formula; space group; case; method; result
fresnoite-type V3Rb2O8; -; -; DFT-HSE06; theoretical direct band gap 2.94 eV
Ba3Mo2O9; R-3c; neutral Mo vacancy; DFT-r2SCAN; M_tot(with vacancy) − M_tot(pristine) 0.00 Bohr magnetons
(100)-oriented Ga8Cu3Mg3 surface; Immm, orthorhombic; -; DFT-r2SCAN; surface energy 0.92 J/m2
Cu4TlSe3; P4/mmm, tetragonal; -; r2SCAN+rVV10, for its lowest face; "surface energy 0.37 J/m2; Φ 3.61 eV"